First-principles data

[r2SCAN+rVV10 shifted to the HSE06 gap] C11H10CuN4O5 in P-1, no. 2: threshold energy for direct absorption of 1 per micrometer = 3.76 eV, theoretical excess of the optical onset over the energy gap = 0.09 eV, threshold energy for direct absorption of 10 per micrometer = 4.51 eV, α at 589 nm (direct transitions only) = 0.00 per μm, ideal solar cell efficiency η (thickness L = 0.5 μm, direct absorption) = 0.2 %
[r2SCAN+rVV10 shifted to the HSE06 gap] C16H11BrO in Pc: threshold energy for direct absorption of 1 per micrometer = 3.04 eV, theoretical excess of the optical onset over the energy gap = 0.26 eV, threshold energy for direct absorption of 10 per micrometer = 3.07 eV, α at 589 nm (direct transitions only) = 0.00 per μm, ideal solar cell efficiency η (thickness L = 0.5 μm, direct absorption) = 3.5 %
[r2SCAN shifted to the HSE06 gap + SOC] CaYbBr4 in C2/m: threshold energy for direct absorption of 1 per micrometer = 2.80 eV, theoretical excess of the optical onset over the energy gap = 0.01 eV, threshold energy for direct absorption of 10 per micrometer = 3.04 eV, α at 589 nm (direct transitions only) = 0.00 per μm, ideal solar cell efficiency η (thickness L = 0.5 μm, direct absorption) = 7.0 %
[r2SCAN shifted to the HSE06 gap] Ca3Al2TiSi3O13F2 in P-1: threshold energy for direct absorption of 1 per micrometer = 4.95 eV, theoretical excess of the optical onset over the energy gap = 0.06 eV, threshold energy for direct absorption of 10 per micrometer = 5.23 eV, α at 589 nm (direct transitions only) = 0.00 per μm, ideal solar cell efficiency η (thickness L = 0.5 μm, direct absorption) = 0.0 %